According to transition-state theory on rev-vdW-DF2//r²SCAN+rVV10, tricarbonyl(1,3-cyclohexadiene)ruthenium adsorbed on a full inhibitor layer of (dimethylamino)trimethylsilane (bound by SiMe3(NMe2) + H* → SiC3H9* + C2H7N; 2.8 per nm²), less one molecule per cell, on amorphous SiO2 with 4.1 OH per nm² (1.45 nm² cell, gas at 10 Pa) (remark: not checked against measurements; one patch of a glass that a learned potential made; the slab has a lower form; with estimated vibrations) has a log10 θeq of the intact molecule at 250 °C, neglecting reactions of -9.5.